Simulation summary

Calculations on the reaction Mo(CO)6 → Mo(CO)5* + CO at a full inhibitor layer of trimethoxy(phenyl)silane (bound by SiPh(OMe)3 + H* → SiC8H11O2* + CH4O; 2.1 per nm²), less one molecule per cell, on amorphous SiO2 with 4.1 OH per nm² (1.45 nm² cell, gas at 10 Pa) with transition-state theory on rev-vdW-DF2//r2SCAN+rVV10 (remark: not checked against measurements; one patch of a glass that a learned potential made; the reference layer relaxed to a lower form; the slab has a lower form; with estimated vibrations) yield a base-10 logarithm of the per-site net rate in s⁻¹ at 150 °C, assuming no competing reactions of -8.9, a base-10 logarithm of the per-site net rate in s⁻¹ at 250 °C, assuming no competing reactions of -7.3 and a base-10 logarithm of the per-site net rate in s⁻¹ at 350 °C, assuming no competing reactions of -6.1.
Calculations on the reaction imidazole → N2C3H3* + H* (by N-H scission) on a-HfO2 with a surface OH coverage of 6.7 per nm² (surface cell area 1.19 nm², p = 10 Pa) with transition-state theory on HSE06-D3(BJ)//r2SCAN+rVV10 (remark: r2SCAN+rVV10 missed its lab check on sticking probabilities; one patch of a glass that a learned potential made; the product can fall back, so it assumes a further step that takes 1 s; with estimated vibrations) yield a base-10 logarithm of the per-site net rate in s⁻¹ at 150 °C, assuming no competing reactions of -6.3, a base-10 logarithm of the per-site net rate in s⁻¹ at 250 °C, assuming no competing reactions of -5.3, a base-10 logarithm of the per-site net rate in s⁻¹ at 350 °C, assuming no competing reactions of -5.9 and a base-10 logarithm of the per-site net rate in s⁻¹ at 450 °C, assuming no competing reactions of -7.0.
With transition-state theory on HSE06-D3(BJ)//r2SCAN+rVV10, we obtain for the reaction NH2* + Hhfac → hfac* + NH3 (Hhfac = hexafluoroacetylacetone (enol)) on a-Si3N4 with an areal density of 4.3 per nm² for NH2 and 4.3 per nm² for NH (surface cell area 1.16 nm², p = 10 Pa) (remark: r2SCAN+rVV10 missed its lab check on sticking probabilities; a lower path may exist; its edge-sharing tetrahedra may be unusually reactive; one patch of a glass that a learned potential made; the slab has a lower form) a base-10 logarithm of the per-site net rate in s⁻¹ at 150 °C, assuming no competing reactions of -2.8, a base-10 logarithm of the per-site net rate in s⁻¹ at 250 °C, assuming no competing reactions of -2.6, a base-10 logarithm of the per-site net rate in s⁻¹ at 350 °C, assuming no competing reactions of -2.4 and a base-10 logarithm of the per-site net rate in s⁻¹ at 450 °C, assuming no competing reactions of -2.2.
Calculations on the reaction MoCl5 → MoCl4* + Cl* at a full inhibitor layer of isopropanol (bound by iPrOH + OH* → C3H7O* + H2O; 3.6 per nm²), less one molecule per cell, on a-Al2O3 with a surface OH coverage of 7.2 per nm² (surface cell area 1.11 nm², p = 10 Pa) with transition-state theory on HSE06-D3(BJ)//r2SCAN+rVV10 (remark: not checked against measurements; a product has no bond to the surface, and might desorb; a surface atom is drawn up, over an unknown barrier; from a constrained structure, not a true saddle; one patch of a glass that a learned potential made; other bonds change too; the product can fall back, so it assumes a further step that takes 1 s; the slab has a lower form; with estimated vibrations) yield a base-10 logarithm of the per-site net rate in s⁻¹ at 250 °C, assuming no competing reactions of 4.1, a base-10 logarithm of the per-site net rate in s⁻¹ at 400 °C, assuming no competing reactions of 1.3 and a base-10 logarithm of the per-site net rate in s⁻¹ at 550 °C, assuming no competing reactions of -1.5.
Calculations on the reaction Mo(MeCp)(CO)2(NO) → O* + C8H7MoNO2* (Mo(MeCp)(CO)2(NO) = dicarbonyl(methylcyclopentadienyl)(nitrosyl)molybdenum) at a full inhibitor layer of butanethiol (bound by BuSH → C4H9* + S* + ½ H2; 2.7 per nm²) on pristine W(110) (surface cell area 1.48 nm², p = 10 Pa) with transition-state theory on r2SCAN+rVV10 (remark: not checked against measurements; from a constrained structure, not a true saddle; its electronic state is in doubt; the inhibitors move aside, over an unknown barrier; the top may be a constrained point on the way into the layer; with estimated vibrations) yield a base-10 logarithm of the per-site net rate in s⁻¹ at 150 °C, assuming no competing reactions of -6.2, a base-10 logarithm of the per-site net rate in s⁻¹ at 250 °C, assuming no competing reactions of -5.4 and a base-10 logarithm of the per-site net rate in s⁻¹ at 350 °C, assuming no competing reactions of -4.8.
With transition-state theory on optB88-vdW//r2SCAN+rVV10, we obtain for the reaction [CH3O3S]* + HfCl4 → Cl* + [CH3O3S]HfCl3* at a full inhibitor layer of methanesulfonic acid (bound by MeSO3H → CH3SO3* + ½ H2; 5.7 per nm²), less one molecule per cell, on pristine Ru(0001) (surface cell area 1.57 nm², p = 10 Pa) (remark: not checked against measurements; from a constrained structure, not a true saddle; the product can fall back, so it assumes a further step that takes 1 s; the top may be a constrained point on the way into the layer; with estimated vibrations) a base-10 logarithm of the per-site net rate in s⁻¹ at 150 °C, assuming no competing reactions of -1.6, a base-10 logarithm of the per-site net rate in s⁻¹ at 250 °C, assuming no competing reactions of 1.1 and a base-10 logarithm of the per-site net rate in s⁻¹ at 350 °C, assuming no competing reactions of 2.5.
Calculations on the reaction Hf(OiPr)4 → C12H27HfO4* + H* (by C-H scission; Hf(OiPr)4 = tetraisopropoxohafnium) at a full inhibitor layer of aniline (bound by aniline → C6H6N* + ½ H2; 5.4 per nm²) on pristine Cu(111) (surface cell area 1.48 nm², p = 10 Pa) with transition-state theory on r2SCAN+rVV10 (remark: not checked against measurements; a higher saddle may lie on the way; a surface atom is drawn up, over an unknown barrier; an unconfirmed saddle; assumes that the H is carried off; the inhibitors move aside, over an unknown barrier; with estimated vibrations) yield a base-10 logarithm of the per-site net rate in s⁻¹ at 150 °C, assuming no competing reactions of -26.8, a base-10 logarithm of the per-site net rate in s⁻¹ at 250 °C, assuming no competing reactions of -22.4 and a base-10 logarithm of the per-site net rate in s⁻¹ at 350 °C, assuming no competing reactions of -19.5.